Calculated properties

Task: estimate the r²SCAN+rVV10 result for a-As19Te34Se47 (remark: a learned potential made the glass).
Answer: harmonic lattice specific heat C_V at 500 K 0.259 J/(g K) and harmonic lattice specific heat C_V at 600 K 0.260 J/(g K)